Calculated properties

Ag2BaGeSeS3 (space group Cm, no. 8) by r2SCAN + SOC (remark: The undoped crystal's own electrons and holes change the coefficient by 10 μV/K or more up to 10¹⁸ per cm³ at 900 K, and the second set's often at heavier doping and lower temperature too. Those values hang on the gap, and on giving electrons and holes the same relaxation time. r2SCAN usually makes a gap too narrow. HSE06 gives these bands a gap of 1.44 eV) -> 600 K thermoelectric power (TEP) without doping -320 μV/K, 900 K thermoelectric power (TEP) without doping -228 μV/K
molybdenum diphosphide (MoP2) (space group Cmc21, no. 36) by r2SCAN + SOC (remark: The undoped crystal's own electrons and holes change the coefficient by 10 μV/K or more up to 10²¹ per cm³ at 300 K, up to 10²¹ at 600 K and up to 10²¹ at 900 K, and the second set's often at heavier doping and lower temperature too. Those values, of which some even have their sign reversed, hang on the overlap, and on giving electrons and holes the same relaxation time. r2SCAN can close a real gap. HSE06 gives these bands no gap) -> 300 K thermoelectric power (TEP) without doping 1 μV/K, 600 K thermoelectric power (TEP) without doping 0 μV/K, 900 K thermoelectric power (TEP) without doping -4 μV/K
BaP4Te2 (space group Pnma, no. 62) by r2SCAN + SOC (remark: The undoped crystal's own electrons and holes change the coefficient by 10 μV/K or more up to 10¹⁸ per cm³ at 900 K, and the second set's often at heavier doping and lower temperature too. Those values hang on the gap, and on giving electrons and holes the same relaxation time. r2SCAN usually makes a gap too narrow. HSE06 gives these bands a gap of 1.64 eV) -> thermoelectric power of the undoped crystal parallel to the a axis at 900 K 186 μV/K, Sb (undoped, 900 K) -464 μV/K, c-axis Seebeck coefficient αc (undoped, T = 900 K) -148 μV/K
Ga2Ca5Sb6 (space group Pbam, no. 55) by HSE06 + SOC -> 300 K thermoelectric power (TEP) without doping -101 μV/K, 600 K thermoelectric power (TEP) without doping -57 μV/K, 900 K thermoelectric power (TEP) without doping -34 μV/K
marcasite ruthenium diphosphide by r2SCAN + SOC (remark: The undoped crystal's own electrons and holes change the coefficient by 10 μV/K or more up to 10¹⁸ per cm³ at 600 K and up to 10¹⁹ at 900 K, and the second set's often at heavier doping and lower temperature too. Those values hang on the gap, and on giving electrons and holes the same relaxation time. r2SCAN usually makes a gap too narrow. HSE06 gives these bands a gap of 1.05 eV) -> c-axis Seebeck coefficient αc (undoped, T = 300 K) 422 μV/K, c-axis Seebeck coefficient αc (undoped, T = 600 K) 158 μV/K, c-axis Seebeck coefficient αc (undoped, T = 900 K) 29 μV/K
Sr2MgP2 (space group Cmc21) by r2SCAN + SOC -> 900 K thermoelectric power (TEP) without doping -498 μV/K
La2N2Se (space group C2/c) by r2SCAN + SOC (remark: The undoped crystal's own electrons and holes change the coefficient by 10 μV/K or more up to 10¹⁹ per cm³ at 900 K, and the second set's often at heavier doping and lower temperature too. Those values hang on the gap, and on giving electrons and holes the same relaxation time. r2SCAN usually makes a gap too narrow. HSE06 gives these bands a gap of 1.28 eV) -> 600 K thermoelectric power (TEP) without doping 21 μV/K, 900 K thermoelectric power (TEP) without doping 74 μV/K
BeZnGe2As4 (space group I-42m) by r2SCAN + SOC (remark: The undoped crystal's own electrons and holes change the coefficient by 10 μV/K or more up to 10¹⁹ per cm³ at 300 K, up to 10²⁰ at 600 K and up to 10²⁰ at 900 K, and the second set's often at heavier doping and lower temperature too. Those values, of which some even have their sign reversed, hang on the gap, and on giving electrons and holes the same relaxation time. r2SCAN can close a real gap. HSE06 gives these bands a gap of 0.37 eV) -> thermoelectric power of the undoped crystal parallel to the a axis at 300 K -65 μV/K, thermoelectric power of the undoped crystal parallel to the a axis at 600 K -59 μV/K, thermoelectric power of the undoped crystal parallel to the a axis at 900 K -55 μV/K, c-axis Seebeck coefficient αc (undoped, T = 300 K) -86 μV/K, c-axis Seebeck coefficient αc (undoped, T = 600 K) -56 μV/K, c-axis Seebeck coefficient αc (undoped, T = 900 K) -36 μV/K